Calculated properties

SevenNet-l3i5 (machine-learned potential) gives Y3Cu4Zn2 in C2/m a G_Hill of 19.88 GPa, a Hill Young's modulus EH of 54.80 GPa, a polycrystalline Poisson's ratio ν (Hill average) of 0.378, a longitudinal sound speed in the polycrystalline material of 4.001 km/s, a polycrystalline transverse sound velocity of 1.771 km/s and an elastic-constant Debye temperature TD of 223.2 K.
MACE-MPA-0 (machine-learned potential) predicts that Sc5SiS4 in I4/m has a G_Hill of 63.61 GPa, a Hill Young's modulus EH of 154.5 GPa, an elastic tensor component C11 of 204.6 GPa, an elastic tensor component C12 of 40.36 GPa, an elastic tensor component C13 of 21.34 GPa and an elastic tensor component C33 of 235.8 GPa.
MACE-MPA-0 (machine-learned potential) predicts that NiMoTiHf in F-43m has a G_Hill of 63.15 GPa, a Hill Young's modulus EH of 166.0 GPa, an elastic tensor component C11 of 248.5 GPa, an elastic tensor component C12 of 99.52 GPa, an elastic tensor component C44 of 56.56 GPa and a polycrystalline Poisson's ratio ν (Hill average) of 0.315.
PBEsol predicts that SnPd2BaSb in P21/m has a G_Hill of 24.45 GPa, a Hill Young's modulus EH of 66.71 GPa, a polycrystalline Poisson's ratio ν (Hill average) of 0.364, a longitudinal sound speed in the polycrystalline material of 3.709 km/s, a polycrystalline transverse sound velocity of 1.713 km/s and an elastic-constant Debye temperature TD of 200.5 K.
PET-OMat-S (machine-learned potential) gives In5AlMn6Zr in P-6m2 a G_Hill of 40.69 GPa, a Hill Young's modulus EH of 102.2 GPa, an elastic tensor component C11 of 132.9 GPa, an elastic tensor component C12 of 54.86 GPa, an elastic tensor component C13 of 20.07 GPa and an elastic tensor component C33 of 172.9 GPa.
EAM (force field) gives Al2CuCo3 in P3m1 (remark: doubtful: it relaxed to a cell whose proportions differ from the given one's by over 8%) a G_Hill of 35.02 GPa, a Hill Young's modulus EH of 92.90 GPa, an elastic tensor component C11 of 147.2 GPa, an elastic tensor component C12 of 64.56 GPa, an elastic tensor component C13 of 51.89 GPa and an elastic tensor component C33 of 172.3 GPa.
PET-OMat-S+D3(BJ) (machine-learned potential) gives Sb2SSe2 in R-3m a G_Hill of 18.54 GPa, a Hill Young's modulus EH of 47.72 GPa, an elastic tensor component C11 of 78.11 GPa, an elastic tensor component C12 of 27.29 GPa, an elastic tensor component C13 of 26.12 GPa and an elastic tensor component C33 of 39.87 GPa.
MACE-MPA-0+D3(BJ) (machine-learned potential) gives Cu4Y4O4SeS3 in I4mm a G_Hill of 36.25 GPa, a Hill Young's modulus EH of 94.50 GPa, an ω_max(Γ) of the simulation cell of 573.5 cm^-1, an alloy formation enthalpy from the P4/nmm parent compounds YCuOSe and YCuOS of 1.903 meV per atom, a polycrystalline Poisson's ratio ν (Hill average) of 0.303 and a longitudinal sound speed in the polycrystalline material of 4.695 km/s.
PET-OMAD-S (machine-learned potential) gives Au4Ca3Ge2 in C2/m a G_Hill of 27.76 GPa, a Hill Young's modulus EH of 73.28 GPa, a polycrystalline Poisson's ratio ν (Hill average) of 0.320, a longitudinal sound speed in the polycrystalline material of 3.385 km/s, a polycrystalline transverse sound velocity of 1.743 km/s and an elastic-constant Debye temperature TD of 209.7 K.
PET-MAD-S 1.6 (machine-learned potential) predicts that GaAgBaGe2 in I-4m2 has a G_Hill of 25.42 GPa, a Hill Young's modulus EH of 66.11 GPa, an elastic tensor component C11 of 82.98 GPa, an elastic tensor component C12 of 37.04 GPa, an elastic tensor component C13 of 45.12 GPa and an elastic tensor component C33 of 75.82 GPa.
PET-MAD-S 1.6 (machine-learned potential) predicts that CsPo in P63/mmc has a G_Hill of 4.93 GPa, a Hill Young's modulus EH of 13.07 GPa, an elastic tensor component C11 of 15.57 GPa, an elastic tensor component C12 of 12.53 GPa, an elastic tensor component C13 of 3.20 GPa and an elastic tensor component C33 of 49.14 GPa.
PET-OMAD-S (machine-learned potential) predicts that CdSiP2 in I-42d has a G_Hill of 37.85 GPa, a Hill Young's modulus EH of 98.29 GPa, an elastic tensor component C11 of 120.5 GPa, an elastic tensor component C12 of 64.46 GPa, an elastic tensor component C13 of 64.90 GPa and an elastic tensor component C33 of 104.5 GPa.
PET-OMAD-S (machine-learned potential) predicts that HfCa6Se8 in Fm-3m has a G_Hill of 26.06 GPa, a Hill Young's modulus EH of 64.64 GPa, an elastic tensor component C11 of 92.12 GPa, an elastic tensor component C12 of 16.18 GPa, an elastic tensor component C44 of 20.17 GPa and an ω_max(Γ) of the simulation cell of 256.4 cm^-1.
MEAM (force field) predicts that Pt5Fe4 in I4/mmm has a G_Hill of 66.25 GPa, a Hill Young's modulus EH of 181.5 GPa, an elastic tensor component C11 of 337.3 GPa, an elastic tensor component C12 of 145.5 GPa, an elastic tensor component C13 of 207.3 GPa and an elastic tensor component C33 of 292.2 GPa.
MACE-MPA-0 (machine-learned potential) gives ordered Mg0.75Zn0.25O in Cmmm a G_Hill of 96.07 GPa, a Hill Young's modulus EH of 238.6 GPa, a polycrystalline Poisson's ratio ν (Hill average) of 0.242, a longitudinal sound speed in the polycrystalline material of 8.097 km/s, a polycrystalline transverse sound velocity of 4.725 km/s and an elastic-constant Debye temperature TD of 730.2 K.
MACE-MPA-0 (machine-learned potential) predicts that BiCsSTe in R3m has a G_Hill of 14.19 GPa, a Hill Young's modulus EH of 36.53 GPa, an elastic tensor component C11 of 49.96 GPa, an elastic tensor component C12 of 16.97 GPa, an elastic tensor component C13 of 18.93 GPa and an elastic tensor component C33 of 48.12 GPa.
SG4 predicts that Ga4Ru4Ba3 in I-43m has a G_Hill of 29.56 GPa, a Hill Young's modulus EH of 78.53 GPa, an elastic tensor component C11 of 100.6 GPa, an elastic tensor component C12 of 64.03 GPa and an elastic tensor component C44 of 40.81 GPa.
PET-OMat-S (machine-learned potential) predicts that NiPd3SiGe3 in Pm has a G_Hill of 45.68 GPa, a Hill Young's modulus EH of 122.6 GPa, an ω_max(Γ) of the simulation cell of 335.5 cm^-1, an alloy formation enthalpy from the Pm parent compounds Pd3NiGe4 and Pd3NiSi4 of 3.081 meV per atom, a polycrystalline Poisson's ratio ν (Hill average) of 0.342 and a longitudinal sound speed in the polycrystalline material of 4.779 km/s.
vdW-DF2 gives Ca2SrNSb in P4/mmm a G_Hill of 41.35 GPa, a Hill Young's modulus EH of 97.59 GPa, an elastic tensor component C11 of 105.9 GPa, an elastic tensor component C12 of 31.27 GPa, an elastic tensor component C13 of 19.60 GPa and an elastic tensor component C33 of 105.4 GPa.
MACE-MPA-0 (machine-learned potential) gives Ru2W in I41/amd a G_Hill of 133.5 GPa, a Hill Young's modulus EH of 350.9 GPa, an elastic tensor component C11 of 465.9 GPa, an elastic tensor component C12 of 240.8 GPa, an elastic tensor component C13 of 234.2 GPa and an elastic tensor component C33 of 487.2 GPa.
PET-MAD-S 1.6 (machine-learned potential) gives Mo2V3NbSi4 in Amm2 a G_Hill of 99.14 GPa, a Hill Young's modulus EH of 250.9 GPa, an ω_max(Γ) of the simulation cell of 479.5 cm^-1, an alloy formation enthalpy from the P4/mbm parent compounds Nb2MoSi2 and V2MoSi2 of 12.19 meV per atom, a polycrystalline Poisson's ratio ν (Hill average) of 0.266 and a longitudinal sound speed in the polycrystalline material of 6.904 km/s.
PET-OMAD-S (machine-learned potential) gives Zr4HfN in P-1 a G_Hill of 51.80 GPa, a Hill Young's modulus EH of 134.7 GPa, a polycrystalline Poisson's ratio ν (Hill average) of 0.300, a longitudinal sound speed in the polycrystalline material of 4.742 km/s, a polycrystalline transverse sound velocity of 2.536 km/s and an elastic-constant Debye temperature TD of 315.2 K.
PET-OMat-S (machine-learned potential) gives ordered Ta1.75Nb1.25Cr in P-43m a G_Hill of 28.25 GPa, a Hill Young's modulus EH of 80.62 GPa, an ω_max(Γ) of the simulation cell of 224.3 cm^-1, an alloy formation enthalpy from the Fm-3m parent compounds Nb3Cr and Ta3Cr of -26.41 meV per atom, a polycrystalline Poisson's ratio ν (Hill average) of 0.427 and a longitudinal sound speed in the polycrystalline material of 4.272 km/s.
r2SCAN+D3(BJ) gives AsP3Te6 in Cm a G_Hill of 17.42 GPa, a Hill Young's modulus EH of 42.99 GPa, an ω_max(Γ) of the simulation cell of 284.6 cm^-1, an alloy formation enthalpy from the R-3m parent compounds As2Te3 and P2Te3 of -2.084 meV per atom and a polycrystalline Poisson's ratio ν (Hill average) of 0.234.